DFT results

Ni(dmap)2 adsorbed on Al-terminated NiAl(100), dmap: 1-dimethylamino-2-propoxide; rev-vdW-DF2 (remark: a bond is so stretched that an adsorbate may be little more than its pieces); maximum C–N bond distance in the adsorbate 1.50 Å; d_Ni–N of the adsorbed species 2.05 Å